DFT results

MgTa5Ir6 (Immm) | r2SCAN | imaginary dielectric function ε_2 (interband only) at 0.5 eV 25 | imaginary dielectric function ε_2 (interband only) at 0.75 eV 29 | imaginary dielectric function ε_2 (interband only) at 1 eV 34 | imaginary dielectric function ε_2 (interband only) at 1.25 eV 38 | imaginary dielectric function ε_2 (interband only) at 1.5 eV 36 | imaginary dielectric function ε_2 (interband only) at 2 eV 32